Computed values

## Mo(NtBu)2(NMe2)2 adsorbed on amorphous SiO2 with 4.1 Si-CH3 per nm², coverage 0.34 per nm², intact
ωB97M-V//r2SCAN+rVV10 results
remark: not checked against measurements; one small patch, and a learned potential made the glass
adsorption energy (negative if bound): -0.95 eV

## monoclinic HfO2 in P21/c, S on O's site, charge -1, spin 1/2, on the O site with 3 Hf at a mean 2.08 Å, about C1 symmetry, nucleus: Hf with 7 O at 2.05 to 2.24 Å, 3.31 Å from the atom with the most spin
r2SCAN on HSE06 geometries results
net spin on the atom (in its Voronoi cell): 0.039 electrons

## CH3-functionalized silicon (111) with a single Si-CH3 bond at each outermost atom, etch step (*Si)3Si(CH3) + HF(g) → (*Si)2SiF(CH3) + *SiH (HF breaking the Si-Si back bond), 1.15 nm² cell
transition-state theory on HSE06-D3(BJ)//r2SCAN+rVV10 with a CCSD(T) cluster correction results
remark: r2SCAN+rVV10 missed its lab check on barriers; a lower path may exist
log10 of the rate of crossing the barrier in s⁻¹ (from the gas at 1 Torr, per free site, 25 °C): -39.6
log10 of the rate of crossing the barrier in s⁻¹ (from the gas at 1 Torr, per free site, 250 °C): -21.4
log10 of the rate of crossing the barrier in s⁻¹ (from the gas at 1 Torr, per free site, 600 °C): -11.6

## wurtzite AlN with Dy on 16.7% of the cation sites, stress-free, one quasi-random Al40Dy8N48 cell, single domain
hybrid DFT (HSE06) results
remark: the same calculation in r2SCAN+rVV10 missed its lab check
piezoelectric constant d33: 9.0 pm/V
piezoelectric constant d31: -3.9 pm/V
piezoelectric constant d15: -3.9 pm/V
piezoelectric constant d33,f of a clamped film (along c): 5.88 pm/V

## RuCl2(CO) on Ru(0001) with 4.9 preadsorbed I atoms per nm², 1.02 nm² cell
optB88-vdW//rev-vdW-DF2 results
remark: the same calculation in rev-vdW-DF2 missed its lab check on clean surfaces; an adsorbed state may be short-lived
change in adsorption energy from the clean surface (positive if weaker): 0.59 eV

## amorphous InGaZnO4, O atom (bonded to 1 In, 1 Ga and 2 Zn; to 1 Ga and 2 Zn without the defect; 3.61 Å from the defect) at interstitial H (charge -1; as a hydroxyl; nearest metals Ga at 2.3 Å, Ga at 2.5 Å, Zn at 2.8 Å, In at 2.9 Å and In at 3.0 Å)
LAK on r2SCAN geometries results
remark: such values missed their lab check; a learned potential made the glass; it may ionize in a larger cell; metals trap two of the electrons, and in HSE06 such forms are almost never as stable as charge +1; includes a lasting rearrangement of the glass; the sign means little, as η is near 1
quadrupole coupling C_Q of ¹⁷O: -1.78 MHz

## monoclinic zirconium(IV) oxide in P21/c, lead incorporated on the zirconium sublattice (Pb_Zr), in its lowest form at each charge
hybrid DFT (HSE06) results
remark: not checked against measurements
change in formation energy at a hydrostatic volume change of -1.5% (charge -2, Fermi level at the valence band top): 298 meV
change in formation energy at a hydrostatic volume change of +1.5% (charge -2, Fermi level at the valence band top): -295 meV
change in formation energy at +2% biaxial strain in the (001) plane (charge -2, Fermi level at the valence band top): -652 meV
change in formation energy at -1% strain under uniaxial stress along [100] (charge -2, Fermi level at the valence band top): 151 meV
change in formation energy at +1% strain under uniaxial stress along [100] (charge -2, Fermi level at the valence band top): -159 meV

## gas-phase reaction Al(N(CH3)2)2(MeCp) → AlH(N(CH3)2)2 + cyclo[C(CH2)CHCHCHCH]
r2SCAN-D4//PBE0-D3(BJ) results
remark: not checked against measurements
reaction enthalpy at 298 K: 176.4 kJ/mol

## gallium mononitride, defect pair of aluminum incorporated on the gallium sublattice and a nitrogen interstitial (Al_Ga–N_i), charge +2, spin 1/2, about C1 symmetry, nucleus: Ga with 4 N at 1.89 to 2.06 Å, 2.84 Å from the atom with the most spin
r2SCAN on HSE06 geometries results
remark: the isotropic part lacks core polarization; in a test radical the isotropic part was over 25% off the all-electron value
isotropic ⁶⁹Ga hyperfine coupling a: 94.6 MHz
axial ⁶⁹Ga hyperfine coupling b (A∥ = a + 2b): 24.8 MHz

## the reaction MoO(OH)Br2* → MoO2Br2* + H* on Si-terminated Mo3Si(110)
RPBE//rev-vdW-DF2 results
remark: this method puts whole depositions too far uphill
reaction energy (each species adsorbed separately): 0.14 eV

## the gas-phase reaction AsH2(OEt) → AsH2(OH) + C2H4
r2SCAN-D4//PBE0-D3(BJ) results
remark: not checked against measurements
activation enthalpy at 298 K (one step): 239.4 kJ/mol

## Pca2₁ Hf0.5Zr0.5O2 with 6.25% Ge on the cation sites, clamped to the polar phase's (001) plane at -1% biaxial strain, in its own lowest orientation, one quasi-random Hf15Zr15Ge2O64 cell
r2SCAN+rVV10 results
volume per cation site: 32.97 Å³
mean in-plane stress (positive if tensile): -4.3 GPa

## gas-phase reaction TiCp2Me2 + NH3 → TiCpMe2(NH2) + CpH
transition-state theory on ωB97M-V//PBE0-D3(BJ) results
remark: not checked against measurements; the barrier from the reactants' complex may be much higher
log10 of the rate per molecule in s⁻¹ under 100 Pa of the co-reactant (200 °C): -13.0
log10 of the rate per molecule in s⁻¹ under 100 Pa of the co-reactant (300 °C): -10.2
log10 of the rate per molecule in s⁻¹ under 100 Pa of the co-reactant (400 °C): -8.2

## Ge-Si bond breaking by H2F3⁻(aq) in SiGe modeled as a Ge(SiH3)(OH)2-SiH3 cluster, 3 further explicit waters, etchant at 1 mol/L, an alternative to the lowest path found, associative path
PBE0-D3(BJ)/SMD//B3LYP-D4 results
remark: this method missed its lab check; ωB97M-V's barriers for Ge and SiGe are far above those from measured etch rates
Gibbs energy barrier at 25 °C (largest rise from the reactants or any minimum reached first): 141.0 kJ/mol

## AlCpI2 adsorbed on Al/Ni-terminated NiAl(110)
r2SCAN+rVV10//rev-vdW-DF2 results
remark: the same calculation in rev-vdW-DF2 missed its lab check; some starts fell apart, so it may be short-lived
adsorption energy (negative if bound): -1.97 eV
formation energy (against Al(s), CH4(g), HI(g) and H2(g)): 2.47 eV

## an isolated pair of neutral Si and Ag atoms, lowest electronic state found, head-on collision, by centre-of-mass energy
scalar-relativistic PBE0 results
remark: not checked against measurements
distance of closest approach (at 1000 eV): 0.535 Å
distance of closest approach (at 3000 eV): 0.3638 Å

## diamond-cubic Ge in Fd-3m, interstitial Al, charge +1
DFT-PBEsol results
remark: from a small supercell, whose images affect the defect strongly; the host's gap nearly or wholly closes in this functional
on-site force constant of Al (in any direction): 5.6 eV/Å²

## an N vacancy near the interface of amorphous Al2O3 on amorphous Si3N4, 0.2 Å into the amorphous Si3N4 from interface 2, at a site bonded to 2 Al + 2 Si
DFT (r2SCAN) results
remark: one site in one model; the defect moves or rebonds away from this site; includes a wider rearrangement of the stack; not converged with the cell's size; the same calculation in HSE06 missed its lab check
transition level above valence band of amorphous Si3N4 (+3/0): 1.16 eV

## CH3CCHC(CH3)O adsorbed on Al/Sc-terminated Al3Sc(111)
RPBE//rev-vdW-DF2 results
remark: the same calculation in rev-vdW-DF2 missed its lab check
formation energy (against CH4(g), H2O(g) and H2(g)): 5.42 eV

## the gas-phase reaction SeH(NEt2) → Se + HNEt2
transition-state theory on ωB97M(2)//PBE0-D3(BJ) results
remark: not checked against measurements; the products need a change of spin
log10 of the high-pressure rate constant in s⁻¹ (200 °C): -2.0
log10 of the high-pressure rate constant in s⁻¹ (300 °C): 0.7
log10 of the high-pressure rate constant in s⁻¹ (400 °C): 2.6

## wurtzite AlN in P63mc, In on Al's site next to a vacancy of Al, in the lowest form on its migration path
DFT (r2SCAN) results
remark: a rival form or path lies close; not checked against measurements
lowest principal value of the elastic dipole (positive if it expands the crystal) (charge -3, Fermi level at the valence band top): -5.9 eV
middle principal value of the elastic dipole (positive if it expands the crystal) (charge -3, Fermi level at the valence band top): 33.5 eV
highest principal value of the elastic dipole (positive if it expands the crystal) (charge -3, Fermi level at the valence band top): 33.5 eV

## a shorted capacitor of polar (Pca21) Hf0.5Zr0.5O2 (001) between Co-ended CoSi2(001) electrodes, 8 cation planes thick, ordered alloy, fluorite-type CoSi2 strained to fit the film, abrupt single-domain model, polarization counted from cubic fluorite, polarized from bottom to top, with one O vacancy in the outermost layer at the bottom interface, one per 53 Å², neutral cell
r2SCAN+rVV10 results
remark: not checked against measurements; the electrode is strained by up to 5.1%
vacancy formation energy (relative to O2 at 0 K, uncorrected): 4.49 eV
number of electrons that the defect gives the bottom electrode's own atoms (Bader): 0.83
number of electrons that the defect gives the top electrode's own atoms (Bader): 0.07

## CCHCHC(C)CHC(a) → CCHCHCC(a) + CHC(a) on the rhodium (211) surface
r2SCAN+rVV10//rev-vdW-DF2 results
remark: not checked against measurements; the slab's lower magnetic state isn't used
reaction energy (each species adsorbed separately): -0.55 eV

## gas-phase reaction AlMe2(OiPr) + H2O → AlMe2(OH) + iPrOH
CCSD(T)//PBE0-D3(BJ) results
remark: not checked against measurements
reaction enthalpy at 298 K: 2.4 kJ/mol

## HfO2 (polar orthorhombic Pca2₁) doped with Er on 18.8% of the cation sublattice and charge-balanced by vacancies on 4.69% of O sites, stress-free, one quasi-random Hf26Er6O61 cell, single domain, axis 1 the long one and 3 along the polarization as counted from fluorite
r2SCAN+rVV10 results
remark: not checked against measurements; the polar phase is strongly distorted; functionals disagree widely
piezoelectric constant e33: -0.02 C/m²

## gas-phase reaction TaF4(OiPr) → TaF4(OH) + propene
ωB97M(2)//PBE0-D3(BJ) results
remark: not checked against measurements
reaction enthalpy at 298 K: 85.3 kJ/mol

## Y_Hf–V_O complex at the 180° (100) domain wall in orthorhombic Pca2_1 HfO2, with the tetragonal pattern kept and the polar layers in register, charge +1, defect at (0.5, 0, 0.5) and (0.25, -0.25, 0.25) of the non-polar parent's cell, 3-fold O site, one defect per 51 Å² of wall, wall moving with oxygen staying in its cation tetrahedron
r2SCAN on r2SCAN+rVV10 geometries results
remark: not checked against measurements; depends on the cell's width
barrier for the same area of wall without the defect: 0.321 eV

## β-Si3N4(0001) with 6.0 OH and 6.0 NH per nm², reaction O-H* + Hf(NMe2)4 → O-Hf(NMe2)3* + HNMe2 (Hf(NMe2)4 = tetrakis(dimethylamido)hafnium) at a full inhibitor layer of bis(dimethylamino)dimethylsilane (bound by SiMe2(NMe2)2 + H* → SiC4H12N* + C2H7N; 2.0 per nm²), less one molecule per cell,, 1.50 nm² cell
ωB97M-V//r2SCAN+rVV10 results
remark: not checked against measurements; the slab has a lower form
reaction energy (from the separated reactants to the adsorbed products): -2.02 eV

## bare Pnma-NiSi(010) (shortest cell edge along b), C atom (bonded to 3 H and Al, and to Ni of the surface; C-Al 2.14 Å, C-surface Ni 2.15 Å) of intact adsorbed AlMe3, coverage 0.89 per nm²
r2SCAN ΔSCF on r2SCAN+rVV10 geometries results
remark: its lab check passed, but had no case like this; the thin slab distorts; the surface is metastable, as it has a lower form; at best metastable, as a reacted form is lower
core-level C 1s binding energy (from the Fermi level, calibrated to one measured line): 283.74 eV

## gas-phase reaction SiF(OH)3 → SiF(OH)2 + OH
PBE0-D3(BJ) results
remark: not checked against measurements
bond dissociation enthalpy at 298 K: 550.4 kJ/mol
reaction entropy at 298 K and 1 bar: 164 J/(mol K)

## stack of α-In2Se3-type In2S3 (fourfold side up), α-In2Se3-type In2S3 (fourfold side down) and α-In2Se3-type In2S3 (fourfold side down) (bottom to top) in AcBbA BcCaB CaAbC stacking, sites lettered from the bottom, anions in capitals
HSE06 on r2SCAN+rVV10 geometries results
remark: not checked against measurements
calculated band gap: 0.16 eV

## CsCl-type rhodium aluminide
RPBE//rev-vdW-DF2 results
harmonic enthalpy of formation at 298 K: -1.061 eV/atom